PBEsol on HSE06 geometries run on α-quartz silicon(IV) oxide [#154], interstitial C atom, charge +1, spin 1/2, about C1 symmetry (remark: a lower, rearranged state exists) finished: net spin on all the C atoms = 0.24 electrons, net spin on all the O atoms = 0.57 electrons, net spin on all the Si atoms = 0.19 electrons
r2SCAN on HSE06 geometries run on 4H-carborundum, Cl–O defect pair (Cl_{C}–Oᵢ), 4H polytype, charge 0, spin 1/2, on the quasi-cubic site of C, about Cs symmetry finished: net spin on all the C atoms = 0.29 electrons, net spin on all the Cl atoms = 0.02 electrons, net spin on all the O atoms = 0.00 electrons, net spin on all the Si atoms = 0.69 electrons
r2SCAN on HSE06 geometries run on elemental silicon, C–C defect pair (C_{Si}–Cᵢ), charge 0, spin 1, about D2d symmetry finished: net spin on all the C atoms = 1.21 electrons, net spin on all the Si atoms = 0.79 electrons
DD-PBE0 on HSE06 geometries run on monoclinic hafnium(IV) oxide [#14], C–F defect pair (C_{O}–Fᵢ), charge 0, spin 1/2, on the O site with 3 Hf at a mean 2.08 Å, about C1 symmetry (remark: a lower, rearranged state exists) finished: net spin on all the C atoms = 0.68 electrons, net spin on all the F atoms = 0.03 electrons, net spin on all the Hf atoms = 0.07 electrons, net spin on all the O atoms = 0.23 electrons
r2SCAN on HSE06 geometries run on diamond (carbon), F at a substitutional site, charge 0, spin 3/2, about C3v symmetry (remark: a state with opposed spins is lower; not HSE06's ground state) finished: net spin on all the C atoms = 2.81 electrons, net spin on all the F atoms = 0.19 electrons